DFT results

[r2SCAN] Al2NbTi2 [P21/m, monoclinic]: calculated density = 4.86 g/cm3, formation energy with respect to competing phases = 42 meV per atom, E_coh = 4.96 eV/atom, electronic density of states at the Fermi level N(EF) = 0.48 per eV per atom